## Zr4GeTe5 (No. 166)
r²SCAN+rVV10 results
total magnetic moment per atom: 0.00 μB per atom